DFT results

rhombohedral Nb₆HfN₇ (R3̄m, #166) by PBEsol -> density of states within about 0.4 eV of the Fermi level 0.442 states/eV per atom
tetragonal Cu₂AgNi (I4̄m2, #119), +1.2% uniaxial strain parallel to [110] by LDA -> density of states within about 0.2 eV of the Fermi level 0.455 states/eV per atom, mean Fermi velocity 5.896 10⁵ m/s, energy relative to the unstrained cell 0.831 meV/atom, uniaxial stress, positive in tension 1.730 GPa
AgAuO (Cmme) by HSE06 -> calculated smallest direct gap 1.850 eV
cubic AlMn₆Si (Pm3̄, #200) by SevenNet-l3i5 (machine-learned potential) -> lowest optical phonon at the zone centre (negative if imaginary) 121.5 cm⁻¹